[transition-state theory on rev-vdW-DF2//r2SCAN+rVV10 (no better than guessing on published processes)] bare Cu(111) versus methylated amorphous SiO2 (a model of SiOCH), with 2.8 Si-CH3 and 1.4 OH per nm², initial uptake of tricarbonyl(2,3-dimethylbutadiene)ruthenium after the inhibitor acetic acid (100 Pa; a layer with a one-molecule gap in each cell wherever it stays, which leaves SiOCH with none), p_precursor = 10 Pa (remark: this method missed its lab check on sticking probabilities; first steps on ideal surfaces, not a film's selectivity; one patch of a glass that a learned potential made; the limits are for a further step that takes 1 s or no time; the slab may have a lower form; this approach missed its lab check on selectivity; uptake on Cu(111) is rough; uptake on SiOCH may be too low): lower bound on the uptake rate on Cu(111) relative to that on SiOCH at 250 °C, as log10 = -10.8, upper end of the range of log10(rate on Cu(111) / rate on SiOCH) for uptake at 250 °C = -8.3